First-principles data

| crystal | system | theory | remark | core-level Ni 2p3/2 binding-energy shift (relative to the substrate's own line) [eV] |
|---|---|---|---|---|
| clean NiSi(010) slab (Miller indices referred to the Pnma cell with b shortest) | surface Ni atom (bonded to 3 Si, and to N of the adsorbate; level with the adsorbate-free surface's top heavy atom) beside intact adsorbed NO, adsorbate coverage of 0.89 per nm² | RPBE ΔSCF on r2SCAN+rVV10 geometries | its lab check passed, but had no case like this; the thin slab distorts; the surface is metastable, as it has a lower form; at best metastable, as a reacted form is lower | -1.00 |